Calculations on MgGeSi2P4 [I-4] with GGA-PBEsol yield a DOS within ~0.2 eV of EF of 0.224 states/eV per atom.

Calculations on Cd2PtZn [P4/mmm, tetragonal] with GGA-PBE yield a DOS within ~0.2 eV of EF of 0.361 states/eV per atom and a Fermi-surface average of vF of 9.201 10⁵ m/s.

Calculations on Mn5Co3Pt2 [P4/mmm, tetragonal] with GGA-PBEsol yield a DOS within ~0.2 eV of EF of 0.852 states/eV per atom, an electron spin polarization in an energy window around EF of 57.04 % and a maximum site-projected spin moment of 3.706 Bohr magnetons.

With r2SCAN+rVV10, we obtain for CuSbCl2I2 [P3m1, trigonal] (pressurized to 3 GPa) a DOS within ~0.2 eV of EF of 0.552 states/eV per atom.

With DFT-LDA, we obtain for Y3PbC [Pm-3m] a DOS within ~0.2 eV of EF of 0.418 states/eV per atom, a VRH shear modulus G of 67.02 GPa, an E_VRH of 161.3 GPa, a single-crystal elastic constant C11 of 198.5 GPa, a single-crystal elastic constant C12 of 36.60 GPa and a single-crystal elastic constant C44 of 59.07 GPa.

Calculations on In2BSb3 [P-3m1] with GGA-PBEsol yield a DOS within ~0.2 eV of EF of 0.442 states/eV per atom.

Calculations on ordered Ta1.5Nb1.5C2 [P3m1, trigonal] with rev-vdW-DF2 (remark: doubtful: the average over energy may be far from the value at the Fermi level itself, and can even change the other way) yield a DOS within ~0.2 eV of EF of 0.638 states/eV per atom.

Calculations on WTi2V2C5 [R3m, rhombohedral] with GGA-PBEsol yield a DOS within ~0.2 eV of EF of 0.338 states/eV per atom.